According to rVV10, orthorhombic CS2 [Cmce] (at 0.5 GPa) has a calculated energy band gap of 2.54 eV.